When the initial uptake of bis(ethylcyclopentadienyl)ruthenium after the inhibitor 1,2,4-triazole (100 Pa; a full layer wherever it stays) on bare Ru(0001) versus amorphous Si3N4 with 4.3 NH2 and 4.3 NH per nm² (precursor at 10 Pa) is calculated with transition-state theory on rev-vdW-DF2//r2SCAN+rVV10 (no better than guessing on published processes) (remark: this method missed its lab check on sticking probabilities; first steps on ideal surfaces, not a film's selectivity; one patch of a glass that a learned potential made; the slab has a lower form; this approach missed its lab check on selectivity; uptake on Ru(0001) is rough; uptake on Si3N4 is rough), the orders of magnitude by which uptake on Ru(0001) is faster than on Si3N4 at 150 °C is 17.0, the orders of magnitude by which uptake on Ru(0001) is faster than on Si3N4 at 250 °C is 13.8 and the orders of magnitude by which uptake on Ru(0001) is faster than on Si3N4 at 350 °C is 11.5.